Simulation summary

According to HSE06, sulfur substituting for oxygen (S_O) (next to 1 Zn) in Sr₂ZnO₃ in Immm (1 in every 15 substituted) has a substitution energy of 2.04 eV.